LuPt3B (P4mm) by r2SCAN -> net magnetization 0.0 μB per atom
LiInCO4 (Pnma) by PBEsol -> net magnetization 0.0 μB per atom
AcPtP (P213) by r2SCAN -> net magnetization 0.0 μB per atom
K2NaAlO3 (Cmme) by r2SCAN -> net magnetization 0.0 μB per atom
Ba2ZnAsN (P-1) by r2SCAN -> net magnetization 0.0 μB per atom
La2C2O (P4/nmm) by r²SCAN+rVV10 -> net magnetization 0.0 μB per atom
Ba6Sb4O9 (P3m1) by r2SCAN -> net magnetization 0.0 μB per atom
NaPa2As3 (P-3m1) by PBE -> net magnetization 0.0 μB per atom